the aqueous cleavage of the Si-N bond of Si(OH)3-N(SiH3)2 (a cluster model of silicon nitride) by NH2O⁻, 3 further explicit waters, etchant at 1 mol/L, associative path; ωB97M-V/C-PCM//B3LYP-D4 (remark: this method missed its lab check; the change with temperature is unreliable; ωB97M-V's Si-N barriers are far below those from measured etch rates); log10 of the reaction rate per bond in 1/s from the Eyring equation at 80 °C with 1 M etchant: 1.6
cleavage of the Ge–O bond by HF in water for the Ge(OH)₃-OSiH₃ cluster model of oxidized SiGe, plus 3 explicit H2O, etchant conc. 1 M, proceeding associatively; r2SCAN-D4/SMD//B3LYP-D4 (remark: this method missed its lab check; the change with temperature is unreliable); log10 of the reaction rate per bond in 1/s from the Eyring equation at 80 °C with 1 M etchant: 7.4
attack of HF in water that breaks the Si-Si bond of Si(SiH₃)(SnH₃)(OH)-SiH₃ (a model cluster for SiGeSn), plus 3 explicit H2O, etchant conc. 1 M, proceeding associatively; ωB97M-V/C-PCM//B3LYP-D4 (remark: this method missed its lab check; the change with temperature is unreliable; a structure keeps a stray imaginary mode); log10 of the reaction rate per bond in 1/s from the Eyring equation at 80 °C with 1 M etchant: -4.7
splitting of the silicon–bromine bond of SiH(SiH₃)₂–Br (a cluster mimicking silicon etched with a halogen) by HF₂⁻ in water, plus 3 explicit H2O, etchant conc. 1 M, proceeding associatively; PBE0-D3(BJ)/SMD//B3LYP-D4 (remark: this method missed its lab check; the change with temperature is unreliable); log10 of the reaction rate per bond in 1/s from the Eyring equation at 80 °C with 1 M etchant: 3.1
cleavage of the Ge-O bond in the Ge model cluster GeH₂(GeH₃)-OH by aqueous HF, plus 3 explicit H2O, etchant conc. 1 M, proceeding associatively; LC-ωPBE-D3(BJ)/SMD//B3LYP-D4 (remark: this method missed its lab check; the change with temperature is unreliable); log10 of the reaction rate per bond in 1/s from the Eyring equation at 80 °C with 1 M etchant: 1.8
OH⁻-induced Ge–Ge cleavage of GeH(OH)₂-GeH₃ in water (cluster model for Ge), plus 3 explicit H2O, etchant conc. 1 M, proceeding associatively; LC-ωPBE-D3(BJ)/SMD//B3LYP-D4 (remark: this method missed its lab check; the change with temperature is unreliable; ωB97M-V's barriers for Ge and SiGe are far above those from measured etch rates); log10 of the reaction rate per bond in 1/s from the Eyring equation at 80 °C with 1 M etchant: -1.6
H₃PO₄-mediated Si–N bond hydrolysis in Si(NH₂)₃–N(CH₃)₂ (SiCN cluster model) in water, plus 3 explicit H2O, etchant conc. 1 M, proceeding associatively; PBE0-D3(BJ)/SMD//B3LYP-D4 (remark: this method missed its lab check; the change with temperature is unreliable; probably overstates the barrier, as another protonated group would leave first; ωB97M-V's Si-N barriers are far below those from measured etch rates); log10 of the reaction rate per bond in 1/s from the Eyring equation at 80 °C with 1 M etchant: 1.0; log10 of the reaction rate per bond in 1/s from the Eyring equation at 160 °C with 1 M etchant: 3.4
the aqueous cleavage of the Hf-O bond of Hf(OH)3-OY(OH)2(H2O) (a cluster model of doped or mixed HfO2) by HF2⁻, 3 further explicit waters, etchant at 1 mol/L, a path on which the metal first binds the new group; r2SCAN-D4/SMD//B3LYP-D4 (remark: this method missed its lab check; the change with temperature is unreliable; rough, as its top isn't a saddle; the metal has fewer neighbors than in many solids, so may react far more easily than its film; the metal may hold too few waters; ωB97M-V's barriers on metals are below measured ones; forms with a further bridge, which can be much lower, were left out); log10 of the reaction rate per bond in 1/s from the Eyring equation at 80 °C with 1 M etchant: 6.0
oxidative attack of H₂O₂ together with HCl on the Si–Si bond of the silicon model cluster SiH₂(SiH₃)-SiH₃ in water, 3 additional explicit water molecules, 1 M preassociated etchant, single-step oxidation; ωB97M-V/C-PCM//B3LYP-D4 (remark: this method missed its lab check; the change with temperature is unreliable); base-10 logarithm of the per-bond Eyring rate in s⁻¹ at 80 °C and a pre-associated etchant concentration of 1 mol L⁻¹: -9.7
the aqueous cleavage of the Ge-O bond of Ge(OH)3-OGe(OH)3 (a cluster model of GeO2) by HO2⁻ (keeping its O-O bond), 3 further explicit waters, etchant at 1 mol/L, associative path; ωB97M-V/C-PCM//B3LYP-D4 (remark: this method missed its lab check; the change with temperature is unreliable); log10 of the reaction rate per bond in 1/s from the Eyring equation at 80 °C with 1 M etchant: 5.6
hydrolysis of the Si–O bond of Si(CH₃)₂(OH)-OSi(OH)₃ (a low-k organosilicate cluster model) in aqueous solution, +3 explicit H2O, pure H2O, associative; r2SCAN-D4/SMD//B3LYP-D4 (remark: this method missed its lab check; the change with temperature is unreliable); decadic logarithm of the Eyring–Polanyi rate per bond in s⁻¹ at 80 °C in neat water: -6.2; decadic logarithm of the Eyring–Polanyi rate per bond in s⁻¹ at 160 °C in neat water: -4.5
aqueous cleavage of the Si-F bond of Si(OSiH3)3-F (a cluster model of fluorinated SiO2) by OH⁻, plus 3 explicit H2O, etchant conc. 1 M, proceeding associatively; DLPNO-CCSD(T)/CBS//B3LYP-D4 plus ωB97M-V/SMD solvation (remark: this method missed its lab check; the change with temperature is unreliable; rough, as its top isn't a saddle); log10 of the reaction rate per bond in 1/s from the Eyring equation at 80 °C with 1 M etchant: 3.9